Computed values

formula	system	functional	mean bond length from Cu to the ligand's O [Å]	mean bond length from Cu to water [Å]	number of hydrogen bonds donated to the outer waters	number of hydrogen bonds accepted from the outer waters
[Cu(H3SiO4)2(H2O)3]⁰(aq)	square pyramidal, doublet, ligand bound by 2 O, protonated at O ×6; ligand, in any protonation state: silicate	B3LYP-D4/C-PCM with 12 explicit outer waters	1.907	2.231	9	7